Within r²SCAN+rVV10, Nb2SiTe4 (P2/m, monoclinic) is found to have a second-order elastic constant C46 of 3.2 GPa.
Within r²SCAN+rVV10, Ba2BiAt (R-3m, rhombohedral) is found to have an average QTAIM charge of Ba of 1.32 e, an average QTAIM charge of Bi of -1.82 e and an average QTAIM charge of At of -0.83 e.
HfRh4 (I4/m, tetragonal) was studied in r2SCAN, where its second-order elastic constant C16 equals -26.8 GPa.
Within r2SCAN, MgIr3Ga2 (P4/mmm, tetragonal) is found to have a cell volume per atom of 14.1 Å3/atom.
Within r2SCAN, Ca4InSi3 (Pmm2, orthorhombic) is found to have a 450 nm reflectance of 46 %, a 550 nm reflectance of 41 %, a 633 nm reflectance of 39 % and a 650 nm reflectance of 39 %.
Within r²SCAN+rVV10, CsCuBrCl (Cmcm, orthorhombic) is found to have a Cu–Cl nearest-neighbor distance of 2.35 angstrom, a Cu–Br nearest-neighbor distance of 2.45 angstrom and a Cs–Cl nearest-neighbor distance of 3.42 angstrom.
Within r²SCAN+rVV10, SrGa2Se4 (I422, tetragonal) is found to have a mean Bader basin volume V_Bader of Sr of 20.1 Å³, a mean Bader basin volume V_Bader of Ga of 13.5 Å³ and a mean Bader basin volume V_Bader of Se of 33.9 Å³.
CaHfPd2 (P4/mmm, tetragonal) was studied in r2SCAN, where its imaginary part of the interband dielectric function at 0.5 eV equals 38, its imaginary part of the interband dielectric function at 0.75 eV equals 38, its imaginary part of the interband dielectric function at 1 eV equals 41, its imaginary part of the interband dielectric function at 1.25 eV equals 22, its imaginary part of the interband dielectric function at 1.5 eV equals 14 and its imaginary part of the interband dielectric function at 2 eV equals 7.7.
SrAl7 (Fm-3m, cubic) was studied in r2SCAN (remark: metallic, and in good metals electrons carry most of the heat), where its B/G equals 1.44, its longitudinal speed of sound equals 6.30 km/s, its shear wave velocity equals 3.78 km/s, its average speed of sound equals 4.18 km/s, its Debye temperature equals 466 K and its theoretical minimum κ_L equals 1.1 W/m·K.
Within r²SCAN+rVV10, C10H16MgO14 (P2/m, monoclinic) is found to have a mean Bader basin volume V_Bader of Mg of 4.5 Å³, a mean Bader basin volume V_Bader of H of 2.1 Å³, a mean Bader basin volume V_Bader of C of 8.0 Å³ and a mean Bader basin volume V_Bader of O of 16.8 Å³.
Within r²SCAN+rVV10, Ba2Sr4Sb3F2 (I4/mmm) is found to have an average QTAIM charge of Ba of 1.26 e, an average QTAIM charge of Sr of 1.40 e, an average QTAIM charge of Sb of -2.10 e and an average QTAIM charge of F of -0.91 e.
Within r2SCAN, Y12Al7P (I4/mcm, tetragonal) is found to have a magnetic moment per atom of 0.06 Bohr magnetons per atom.
Eu3Rh4Pb13 (Pm-3n, cubic) was studied in r2SCAN, where its total DOS at the Fermi energy calculated with SOC equals 0.67 per eV per atom.
RbTlSnI4 (I4mm, tetragonal) was studied in r²SCAN+rVV10, where its Sn–I nearest-neighbor distance equals 3.01 angstrom, its Tl–I nearest-neighbor distance equals 3.24 angstrom and its Rb–I nearest-neighbor distance equals 3.50 angstrom.
Ca2Ir2Ga (Immm) was studied in r2SCAN, where its enthalpy of formation equals -0.64 eV/atom.
Ga3Cl7 (Pna21) was studied in r²SCAN+rVV10, where its average QTAIM charge of Ga equals 1.36 e and its average QTAIM charge of Cl equals -0.58 e.